DFT results

| crystal | space group | system | measured | method | calculated smallest direct gap [eV] |
|---|---|---|---|---|---|
| Zr₃Si₃N₈ | P-6 | - | - | vdW-DF2 | 2.236 |
| CaMgPCl | R3m | - | - | PBE0@PBE | 3.353 |
| cubic BaZrO3 | Pm-3m | +2% biaxial strain in the (111) plane | unstrained BaZrO3 (cubic perovskite, Pm-3m): smallest direct gap = 5.3 eV (Gamma-Gamma) | HSE06@PBE | 4.951 |
| SnGe3Si2N8 | Pm | - | - | HSE06@PBE | 3.476 |